## AlCl3 adsorbate on γ-phase TiAl(110) with Al termination
rev-vdW-DF2 results
shortest adsorbate-to-substrate Al–Ti bond distance: 2.74 Å
d_min(Al_ads-Al_surf): 2.86 Å
shortest adsorbate-to-substrate Cl–Al bond distance: 2.36 Å
largest Al-Cl bond length inside the adsorbate: 2.36 Å

## AlF3 on Al-terminated Al3Ti(110)
rev-vdW-DF2 results
shortest adsorbate-to-substrate Al–Ti bond distance: 2.76 Å
d_min(Al_ads-Al_surf): 2.82 Å
shortest adsorbate-to-substrate F–Al bond distance: 1.90 Å
largest Al-F bond length inside the adsorbate: 1.84 Å